Calculated properties

With hybrid DFT (HSE06), we obtain for V_O near the SiO2/relaxed Si0.25Ge0.75(001) interface (distance to interface 1 = 0.0 Å, in a-SiO2, Si coordination number 2) (remark: one site in one model; shallow levels aren't counted) a stable charge state across the Si0.25Ge0.75 band gap of 0.00 e.